With r2SCAN meta-GGA, we obtain for OsU in I213, cubic a shear modulus of 21 GPa and a Young's modulus of 62 GPa. Calculations on cubic InSc3 with r2SCAN meta-GGA yield a shear modulus of 44 GPa and a Young's modulus of 107 GPa. Calculations on Cd2AuRhH2 in P4/mmm, tetragonal with r2SCAN meta-GGA yield a shear modulus of 31 GPa and a Young's modulus of 85 GPa. Calculations on In3Au5Ag2Pt2 in P4/mmm, tetragonal with r2SCAN meta-GGA yield a shear modulus of 31 GPa and a Young's modulus of 85 GPa.